First-principles data

We ran PBE on HfZrO4 in Pmmn (+1% uniaxial strain along [100], other dimensions held) and found that its mean distance to the nearest neighbour is 2.074 Å, its shortest distance from Hf to its first shell of neighbours is 2.067 Å and its longest distance from Hf to its first shell of neighbours is 2.076 Å.
When ZnHfO3 in R3c (strained +3% in shear between [11-20] and [0001]) is calculated with PBEsol, the mean distance to the nearest neighbour is 1.999 Å, the shortest distance from Zn to its first shell of neighbours is 1.982 Å and the longest distance from Zn to its first shell of neighbours is 2.003 Å.
We ran PBEsol on Ca2Ag2CTe in P-6m2 (constrained to the Sr2Ag2CTe lattice) and found that its mean distance to the nearest neighbour is 2.711 Å and its mean distance from the Ca site to its 13 nearest neighbours is 3.333 Å.
We ran r2SCAN on tin telluride (SnTe) in Fm-3m (constrained to the GeTe lattice) and found that its mean distance to the nearest neighbour is 2.987 Å and its mean distance from the Sn site to its 6 nearest neighbours is 2.987 Å.
When TiCrO4 in Pmn2_1 (strained +1.5% in shear between [010] and [001]) is calculated with PBEsol, the mean distance to the nearest neighbour is 1.880 Å, the shortest distance from O to its first shell of neighbours is 1.829 Å and the longest distance from O to its first shell of neighbours is 2.019 Å.
We ran PBE on Zn2SSe in P3m1 (+2% biaxial strain in the (0001) plane, other dimensions held) and found that its mean distance to the nearest neighbour is 2.418 Å, its shortest distance from Zn to its first shell of neighbours is 2.370 Å and its longest distance from Zn to its first shell of neighbours is 2.502 Å.
When CoPdCuIn in F-43m (constrained to the CoNiCuIn lattice) is calculated with LDA, the mean distance to the nearest neighbour is 2.523 Å and the mean distance from the Pd site to its 8 nearest neighbours is 2.523 Å.
When ordered Ge0.75Si0.25 in R3m ((10-10) in-plane biaxial strain of -3%, no out-of-plane cell relaxation) is calculated with PBE, the mean distance to the nearest neighbour is 2.392 Å, the shortest distance from Ge to its first shell of neighbours is 2.374 Å and the longest distance from Ge to its first shell of neighbours is 2.442 Å.